PaNi₂ (Fd3̄m)
functional: r2SCAN
V/N: 15 Å^3/atom